Calculated properties

* HfZr₂VN₄ [Cm, monoclinic], [100] axis strained uniaxially by +0.75%: DFT-r2SCAN magnetic moment 0.00 μB/atom
* Au₅Zn₄Ge [P4/mmm, tetragonal]: PET-OMat-S (machine-learned potential) (remark: doubtful: it relaxed to a cell whose proportions differ from the given one's by over 8%) volume 16.8 Å³/atom